Calculated properties

Formula, Symmetry, System, Method, Remark, Result
c-silicon, -, "tantalum interstitial defect (Ta_i), charge +1, spin 1, about C3v symmetry, nucleus: Si with 4 Si at 2.35 to 2.44 Å and 1 Ta at 2.75 Å, 2.75 Å from the atom with the most spin, mean of 3 alike", DFT-HSE06, the ground state is unsure; sensitive to the k-mesh; the isotropic part lacks core polarization, ²⁹Si a_iso -4.57 MHz; b(²⁹Si) (A∥ = a + 2b) -7.39 MHz
O at the Σ3 (111)[1-10] symmetric tilt grain boundary in bcc Mo, -, "interstitial, 2.91 solute atoms per nm²", LAK + Landauer transport, the same calculation in r2SCAN missed its lab check on pure metals' clean boundaries, impurity-induced excess boundary resistance (resistance × area) 0.006 fΩ m²; ASR (area-specific resistance) 0.810 fΩ m²; mean electron reflectivity 48.5 %; Landauer–Büttiker conductance per unit area 0.5989 ×10¹⁵ S/m²
bare amorphous InGaZnO4 substrate, -, "surface Zn atom (bonded to 3 O, and to I of the adsorbate; 0.9 Å below the adsorbate-free surface's top heavy atom; one of 3 alike) beside reacted SiH2I2 (split into H2ISi (on O) and I (on Zn)), coverage 0.86 per nm²", HSE06 ΔSCF on r²SCAN+rVV10 geometries, "its lab check passed, but had no case like this; one small patch, and a learned potential made the glass; its calibration, in a metal, may not carry over; other products may be lower", "Zn 2p3/2 core ionization energy (relative to the vacuum level of the surface with no adsorbate, calibrated using one experimental peak) 1028.11 eV"
inward migration of H at the RuAl(100) surface with Al termination, -, "the most weakly bound atom of an adsorbed layer of 9.8 H atoms/nm² (7 per cell), with the others left on the surface, from its most stable site on the surface to that up to 2.15 Å deep", rev-vdW-DF2, not checked against measurements, overall activation barrier Ea (not ZPE-corrected) 1.00 eV; ΔE_ZPE (transition state minus initial state) 0.04 eV; attempt frequency at 300 °C 6.2e+12 s⁻¹
glassy Ga2O3, -, "Ga atom (bonded to 6 O; 3.31 Å from the defect) at an O vacancy holding one H (charge -1; as H on metal; the missing O was bonded to 3 Ga; nearest metals Ga at 1.1 Å, Ga at 1.6 Å, Ga at 2.5 Å, Ga at 3.1 Å and Ga at 3.4 Å)", HSE06 on r²SCAN geometries, "such values missed their lab check; a learned potential made the glass; metals trap two of the electrons, and in HSE06 such forms are almost never as stable as charge +1", nuclear quadrupole coupling constant C_Q of ⁷¹Ga 8.8 MHz
gas-phase ion-pair formation e⁻ + n-C4F9 → n-C3F7⁺ + CF2⁻ + e⁻, -, parent molecule: nonafluorobutyl radical, ωB97M-V//ωB97X-D3(BJ), not checked against measurements, 0 K thermochemical threshold energy 11.04 eV
gas-phase dissociative electron attachment e⁻ + SiH(OMe) → SiH + OCH3⁻, -, -, ωB97M-V//ωB97X-D3(BJ), not checked against measurements, 0 K thermochemical threshold energy 3.20 eV
"amorphous mixed oxide of indium, gallium and zinc in the atomic proportions 2:2:1", -, "O atom (bonded to 2 In and 1 Ga; 3.20 Å from the defect) at interstitial H (charge -1; as a hydroxyl; nearest metals In at 2.6 Å, In at 2.6 Å, In at 2.7 Å, Ga at 2.8 Å and In at 2.8 Å)", LAK on r²SCAN geometries, "such values missed their lab check; a learned potential made the glass; it may ionize in a larger cell; metals trap two of the electrons, and in HSE06 such forms are almost never as stable as charge +1", nuclear quadrupole coupling constant C_Q of ¹⁷O 3.28 MHz
"bare, unpassivated (-111) surface of the monoclinic polymorph of ZrO2", -, "Ru atom (bonded to 10 C) of intact adsorbed Ru(EtCp)2, coverage 0.75 per nm²", PBEsol ΔSCF on r²SCAN+rVV10 geometries, "its lab check passed, but had no case like this; its calibration, in a metal, may not carry over; less sure for a transition metal in a compound", "Ru 3d5/2 core ionization energy (relative to the vacuum level of the surface with no adsorbate, calibrated using one experimental peak) 285.47 eV"
CH3Cl on Rh(211), -, -, rev-vdW-DF2, -, adsorption-induced change in zero-point energy 0.02 eV; net charge of the adsorbed species by Bader analysis 0.07 e; ΔΦ (after minus before adsorption) at one adsorbate per 1.07 nm² -0.77 eV; upper end of the adsorbate's harmonic vibrational spectrum 3100 cm⁻¹
C2H2_ads → CHC_ads + H_ads on silicon-terminated tetragonal MoSi2(112), -, -, rev-vdW-DF2, not checked against measurements, "energy change of the surface reaction, each species adsorbed on its own -0.24 eV"
ZrO2 (polar orthorhombic Pca2₁) doped with Sr on 3.12% of the cation sublattice and charge-balanced by vacancies on 1.56% of O sites, -, "clamped to the polar phase's (001) plane at -1% biaxial strain, in its own lowest orientation, one quasi-random Zr31SrO63 cell", r²SCAN+rVV10, not checked against measurements, short lattice constant of the pseudocubic cell 5.015 Å; second-longest pseudocubic lattice parameter 5.140 Å; longest pseudocubic lattice constant 5.229 Å
gas-phase reaction ReCp(CO)2(SMe2) → ReCp(CO)2 + Me2S, -, -, PBE0-D3(BJ), not checked against measurements, "reaction enthalpy for bond cleavage at 298 K 210.1 kJ/mol; reaction entropy change at 298 K, 1 bar 174 J/(mol K)"
the gas-phase reaction GeH2(OH2) → GeH2 + H2O, -, -, a collision-limit estimate on CCSD(T)//PBE0-D3(BJ), not checked against measurements, common logarithm of an upper bound on the high-pressure-limit rate constant in s⁻¹ at 200 °C 10.9; common logarithm of an upper bound on the high-pressure-limit rate constant in s⁻¹ at 300 °C 11.8; common logarithm of an upper bound on the high-pressure-limit rate constant in s⁻¹ at 400 °C 12.3
gas-phase dissociative electron attachment e⁻ + Rh(C5Me5) → Rh⁻ + C5Me5, -, -, PBE0-D3(BJ)//ωB97X-D3(BJ), not checked against measurements; an atom's spin-orbit lowering may be too small, 0 K thermochemical threshold energy 1.91 eV
Co(CH2CHCH2)(CO)3 + Al(CH3)2Cl → CoCl(CO)3 + Al(CH2CHCH2)(CH3)2 (gas-phase ligand exchange), -, -, collision-limit rate theory on ωB97M-V//ωB97X-D3(BJ), "not checked against measurements; no saddle was found, and the real rate may be far lower; needs a change of spin, so may be far slower", triplet-channel upper bound on log₁₀[k∞(100 °C)/(cm³ molecule⁻¹ s⁻¹)] -17.8; triplet-channel upper bound on log₁₀[k∞(200 °C)/(cm³ molecule⁻¹ s⁻¹)] -15.5; triplet-channel upper bound on log₁₀[k∞(300 °C)/(cm³ molecule⁻¹ s⁻¹)] -14.0; triplet-channel upper bound on log₁₀[k∞(400 °C)/(cm³ molecule⁻¹ s⁻¹)] -13.0
rutile TiO2 with 1 Al for Ti and 1 Ta for Ti in 8 formula units, -, "lowest arrangement found, (101) film clamped to the lattice of IrO2, space group P1, the ideal rutile cell's axes", DFT (LDA), the same calculation in r2SCAN+rVV10 missed its lab check; for one orientation of the dopants; r2SCAN+rVV10 missed a lab check of how strain shifts anatase's soft mode; undoped rutile TiO2 comes out much too soft, soft-mode frequency along the a axis 109 cm⁻¹; frequency of the b-polarised soft phonon 118 cm⁻¹; polar soft-mode frequency ωSM along c 138 cm⁻¹; ratio of the soft-mode dielectric strength to the ionic permittivity along a 0.20; relative contribution of the soft mode to the lattice dielectric constant along b 0.40; Δε_soft/ε_ion along c 0.11
H3PO4-promoted Si–N hydrolysis of the silicon nitride model cluster Si(OH)3-N(SiH3)2 in water, -, "3 further explicit waters, etchant at 1 mol/L, associative path", ωB97M-V/C-PCM//B3LYP-D4, this method missed its lab check, "free energy of the pre-reaction complex with respect to the isolated reactants at 25 °C 15.3 kJ/mol; ΔG_TS1 relative to the sum of the isolated reactants (Si–O bond making, T = 25 °C) 74.9 kJ/mol; relative Gibbs energy of intermediate 1 (adduct, 25 °C, separated reactants = 0) 52.9 kJ/mol; second-intermediate free energy referenced to the free reactants (adduct, 25 °C) 39.7 kJ/mol; relative Gibbs energy of the post-reaction complex (25 °C, separated reactants as zero) 0.6 kJ/mol"
a-HfO2 (6.7 OH/nm²), -, "inhibitor layer of benzaldehyde (bound by benzaldehyde → benzaldehyde*), 1.19 nm² cell", ωB97M-V//r²SCAN+rVV10, r2SCAN+rVV10 missed its lab check on layers' densities and losses; one more molecule would fit; one patch of a glass that a learned potential made; this layer may not form, number of molecules per unit area at saturation (until sites run out or further molecules gain over 0.5 eV less than the first) 0.8 molecules per nm²
a-SiO2 (4.1 OH/nm²), -, "reaction [C2H3O2]* + Hf(OtBu)4 → OtBu* + [C2H3O2]Hf(OtBu)3 (Hf(OtBu)4 = tetrakis(tert-butoxo)hafnium) at a full inhibitor layer of acetic acid (bound by AcOH + OH* → C2H3O2* + H2O; 3.4 per nm²), 1.45 nm² cell, gas at 10 Pa", transition-state theory on r²SCAN+rVV10, not checked against measurements; an unconfirmed saddle; one patch of a glass that a learned potential made; the slab has a lower form; with estimated vibrations, "log10 of net reaction events per site per second at 150 °C, disregarding competing reactions -5.5; log10 of net reaction events per site per second at 250 °C, disregarding competing reactions -5.6; log10 of net reaction events per site per second at 350 °C, disregarding competing reactions -5.7"
Rb, Im-3m, -, r²SCAN + Boltzmann transport with electron-phonon scattering, -, "electron-phonon resistivity ρe-ph at T = 295 K 4.94 μΩ cm; electron mean free path at 295 K, ρλ/ρph 53.5 nm"
tungsten disilicide (WSi2), I4/mmm, "silicon-site sodium (NaSi), rich limits set by the pure elements or spontaneous vacancies, ignoring other compounds", DFT-r2SCAN, not checked against measurements; may not be converged with the cell's size, "Na impurity formation energy in the W-rich limit, referenced to bulk Na 2.85 eV; Na impurity formation energy in the Si-rich limit, referenced to bulk Na 3.31 eV"
"rearranged form of amorphous Si3N4 with NH2 and NH, after adsorbing 3.4 HF per nm²", -, "reaction HF(g) → HF(surface, split or whole), 1.16 nm² cell", HSE06//r²SCAN+rVV10, "not checked against measurements; a rebuilt layer, which a real surface needn't reach; its edge-sharing tetrahedra may be unusually reactive; one patch of a glass that a learned potential made", "coverage-averaged reaction energy, 0 → this coverage -1.86 eV; incremental reaction energy, averaged from 1.7 per nm² up to this coverage -1.26 eV"
V_O with added H near the a-Al2O3/a-InGaZn4O7 interface, -, 0.4 Å into the amorphous Al2O3 from interface 2, DFT-r2SCAN, one site in one model; a nearby site is lower; a lower state of another sort isn't counted; includes a wider rearrangement of the stack; an unsure charge correction; a lower structure may be missing; the passivant doesn't stay bonded at the defect; not checked against measurements, "H dissociation energy to interstitial H 4.5 Å into a-Al2O3, EF at the VBM of a-InGaZn4O7 0.14 eV; binding energy relative to interstitial H 4.5 Å into amorphous Al2O3, bound positive, Fermi level at the amorphous InGaZn4O7 conduction band edge 0.14 eV"
copper (Cu), Fm-3m, 1/2[1-10](111) slip, PBEsol on r²SCAN geometries, not checked against measurements, unstable SFE with both in-plane and out-of-plane relaxation 191 mJ/m²
"Sn-doped InGaZnO4 (R3m, 4% of In sites, 4.9×10²⁰ cm⁻³)", -, "crystal with Ga and Zn in separate layers, periodic array of neutral dopants, at the undoped r2SCAN lattice, no spin-orbit coupling", TASK on r²SCAN geometries, not checked against measurements, "EF relative to the CB edge (undoped host, equal number of excess electrons, jellium countercharge) 0.718 eV"
2H-tungsten diselenide, P63/mmc, "nitrogen–phosphorus defect pair (NSe–PSe), 2H polytype, at the measured lattice, charge 0, atom: P with 3 W at 2.40 to 2.43 Å, part of the defect", r²SCAN ΔSCF, "such values missed their lab check, which had only other elements", P 2p BE shift referenced to the phosphorus-on-selenium defect with charge -1 0.41 eV; initial-state contribution to the P 2p core-level shift relative to substitutional P on the Se site in charge state -1 0.61 eV; P 2p XPS shift due to final-state effects (referenced to phosphorus substituting for selenium in the -1 charge state) -0.20 eV
titanium nitride (TiN), Fm-3m, 1/2[110](001) slip, DFT-r2SCAN, not checked against measurements, "unstable stacking-fault energy, relaxed only along the normal 2549 mJ/m²; position of the unstable stacking fault as a fraction of the slip vector (normal relaxation only) 0.5; peak restoring shear stress from the GSFE curve, normal-only relaxation 34.77 GPa"
Ge-Ge bond oxidation by aqueous peracetic acid (Ge cluster model Ge(GeH3)2(OH)-GeH3), -, "3 further explicit waters, etchant at 1 mol/L, one-step oxidation", r²SCAN-D4/SMD//B3LYP-D4, "this method missed its lab check; the change with temperature is unreliable; B3LYP-D4 and ωB97M-V disagree, so the saddle may be misplaced; ωB97M-V's barriers for Ge and SiGe are far above those from measured etch rates", log10 of the per-bond transition state theory rate in s⁻¹ at 80 °C in 1 M etchant 0.4
interstitial oxygen in amorphous gallium zinc oxide (Ga:Zn = 5:1), -, "charge 0, as a peroxide ion, with O bonded to Ga at 1.82 Å, and O bonded to Zn at 1.92 Å, Ga at 1.92 Å", DFT-r2SCAN, a learned potential made the glass, d_O–O 1.481 Å; harmonic wavenumber of the highest localised defect vibration (host immobilised) 901 cm⁻¹; mean Bader charge on those oxygen atoms -0.70 e
diamond-cubic germanium, Fd-3m, "substitutional nitrogen impurity (NGe), net spin 0 μB at charge +1 and 1 μB at charge 0", HISS, -, total mass-weighted distortion ΔQ (+1/0) 0.84 amu^½ Å; maximum ionic displacement between the +1 and 0 charge states 0.02 Å
aqueous [ReO3(HO2)(H2O2)(H2O)], -, "distorted octahedral, singlet, ligand bound by 1 O and 1 OH, protonated at O ×2 and coordinated O; ligand, in any protonation state: peroxide", ωB97M-V/SMD//B3LYP-D4 with no outer waters, -, Re IAO atomic charge 2.19 e; HO2 ligand charge (IAO) -0.46 e; H2O2 ligand charge (IAO) 0.05 e; mean IAO partial charge per oxo oxygen -0.65 e; OH2 ligand group charge from intrinsic atomic orbital analysis 0.17 e; most positive H atomic charge (IAO) 0.444 e